Computed values

- Ruddlesden-Popper Sr3Hf2O7, (001) film at +2% biaxial strain, space group Cmc21, the ideal Ruddlesden-Popper cell's axes a ≤ b: LDA (remark: not checked against measurements) mean polar displacement of Hf along a 0.027 Å, mean polar displacement of Hf along b 0.027 Å, mean polar displacement of Hf along c 0.000 Å, ionic polarization from formal charges 7.8 μC/cm²